Calculated properties

Q: What does HSE06+D3(BJ) give for HgSbP (Cm) (+0.8% uniaxial strain along [010])?
A: The calculated band gap is 0.0 eV.

Q: What does HSE give for Ag2Cu2TiS4 (I-42m)?
A: The calculated band gap is 2.5 eV.